Formula & Symmetry & Case & Functional & Remark & Maximum zone-center phonon frequency (no LO-TO splitting) [1/cm] \\
\hline
SrCaLa4In2N2 & I4/mmm & +1.2% uniaxial strain along [110] & r2SCAN & without LO-TO splitting & 379 \\